Simulation summary

Formula; Space group; Case; Method; Remark; Result; expt.
rhombohedral ScF₃ (scandium(III) fluoride); R3̄c, rhombohedral; lattice parameters set to InF₃ values; GGA-PBE; -; calculated band gap 6.18 eV; -
Sr2NbTiO6; P4/mmm; +4.5% biaxial strain in the (100) plane; DFT-LDA; -; "electronic density of states near the Fermi level (within about 0.2 eV) 0.206 states/eV per atom; strain energy per atom 57.91 meV atom⁻¹; mean biaxial stress (tension positive) 15.71 GPa"; -
cubic Ba₂HfTiO₆; Fm3̄m, cubic; -; GGA-PBE; -; formation energy -3.26 eV per atom; -
trigonal Sn₃TiS₄Se₄; P3m1, trigonal; -; GGA-PBEsol; doubtful: the gap is so narrow that the bands may be inverted; hole effective mass (harmonic mean over directions) 0.176 m0; -
trigonal HfSnS₄; P3̄m1, trigonal; P = 0.5 GPa; GW (G0W0@LDA); -; calculated band gap 1.77 eV; -
NbW3S3Se5; Cm; -0.5% uniaxial strain along [001]; PBE+D3(BJ); -; "strain energy per atom 0.268 meV atom⁻¹; uniaxial stress (+ tensile, − compressive) -0.945 GPa"; -
cubic Li₂HgSn; F4̄3m, cubic; -; PET-OMAD-S (machine-learned potential); -; frequency of the lowest Γ-point optical mode (negative values denote imaginary frequencies) 106.4 1/cm; -
monoclinic BiNiSe₃; C2/m, monoclinic; P = 4.5 GPa; r²SCAN+rVV10; -; electronic density of states near the Fermi level (within about 0.2 eV) 0.360 states/eV per atom; -
γ-silver monoiodide; -; initial structure: zinc blende; GFN1-xTB (tight binding); -; calculated minimum direct energy gap 2.671 eV; band gap = 2.8 eV (zincblende)
orthorhombic Fe₂Co₃Ag₃; Pmmm, orthorhombic; -; EAM (force field); -; frequency of the lowest Γ-point optical mode (negative values denote imaginary frequencies) 99.20 1/cm; -
hexagonal NbW₄MoC₆; P6̄m2, hexagonal; -; r²SCAN; -; electronic density of states near the Fermi level (within about 0.4 eV) 0.256 states/eV per atom; -
tetragonal CaCdF₄; P4/mmm, tetragonal; (100) in-plane biaxial strain of -1.6%; PET-OMAD-S+D3(BJ) (machine-learned potential); -; "strain energy per atom 3.036 meV atom⁻¹; mean biaxial stress (tension positive) -2.424 GPa"; -
trigonal MgZn₂O₃; P3m1, trigonal; P = 4 GPa; GGA-PBE; -; relative change in volume ΔV/V_0 -2.915 %; -
Ga2AsSb; P-4m2; -; GGA-PBE; -; "a-axis length 5.303 Å; lattice parameter c 3.102 Å; mass per unit volume 6.397 g cm⁻³; average nearest-neighbor distance ⟨d_NN⟩ 2.739 Å; minimum first-shell distance around Sb 2.841 Å; maximum first-shell Sb–neighbour separation r_max 3.372 Å"; -
rhombohedral LiSbBr₄; R3̄m, rhombohedral; -; PET-MAD-S 1.6+D3(BJ) (machine-learned potential); -; C44 15.97 GPa; -
tetragonal Li₆NBr₃; I4/m, tetragonal; -; GGA-PBE; -; "a-axis length 6.354 Å; lattice parameter c 8.919 Å; mass per unit volume 2.724 g cm⁻³; average nearest-neighbor distance ⟨d_NN⟩ 2.148 Å"; -
orthorhombic AgCuRu₂; Pmmm, orthorhombic; -; GGA-PBEsol; without LO-TO splitting; highest Γ-point phonon frequency 239 1/cm; -
rhombohedral LiBiF₄; R3̄m, rhombohedral; -; PET-MAD-S 1.6+D3(BJ) (machine-learned potential); -; frequency of the lowest Γ-point optical mode (negative values denote imaginary frequencies) -199.9 1/cm; -
triclinic ZrSi₂GeO₈; P1̄, triclinic; -; DFT-LDA; -; hole effective mass (harmonic mean over directions) 1.623 m0; -
NbPBr; P3m1; -; GGA-PBEsol; -; electronic density of states near the Fermi level (within about 0.2 eV) 0.882 states/eV per atom; -
orthorhombic Sn₃SiO₈; Cmmm, orthorhombic; P = 5 GPa; GGA-PBE; -; "maximum first-shell Sn–neighbour separation r_max 2.094 Å; relative change in volume ΔV/V_0 -2.434 %"; -
orthorhombic HfSnO₄; Cmmm, orthorhombic; -; PBE0@PBE; -; calculated band gap 5.11 eV; -
monoclinic SnPtS₄; P2/m, monoclinic; +2% (100) biaxial strain, out-of-plane dimension fixed; DFT-LDA; doubtful: it includes the strain energy of another functional's geometry; strain energy per atom 19.43 meV atom⁻¹; -
hexagonal InB₃N₄; P6̄m2, hexagonal; -; rev-vdW-DF2; -; "mass per unit volume 3.487 g cm⁻³; average nearest-neighbor distance ⟨d_NN⟩ 1.702 Å; a-axis length 2.947 Å; lattice parameter c 12.87 Å; ⟨d⟩ from the In site to its 3 NNs 1.702 Å"; -